Within r2SCAN, Hf$_{2}$Ni(3 3 2) surface in I4/mcm (ISPIN = 1) is found to have a vacuum work function of 3.98 eV.
Os$_{2}$VGe(1 1 0) surface in Fm$\bar{3}$m was studied in r²SCAN+rVV10, where its vacuum work function equals 4.77 eV.
Within r2SCAN, Au$_{2}$Ti$_{6}$N$_{5}$(0001) surface in R$\bar{3}$m is found to have a vacuum work function of 4.22 eV.
The (11-23) surface of Mg8InBi6 in R-3 was studied in r²SCAN+rVV10, where its vacuum work function equals 3.98 eV.